According to a mean-field microkinetic model on r2SCAN+rVV10//rev-vdW-DF2 (worse than guessing on published processes), two-step thermal ALD of Rh on Rh(100), with a [RhCl(CO)$_2$]2 dose followed by a N$_2$H$_4$ dose (doses: 10 Pa for 2 s then 100 Pa for 10 s, with 5 s purges) (remark: this model missed its lab check; depends on steps whose barriers are unknown; the model has no sink for the precursor's carbon, so any that stays limits growth; unlimited, CVD-like growth from an endless supply of gas) has a net Rh GPC at 400 °C of 120 atoms/nm².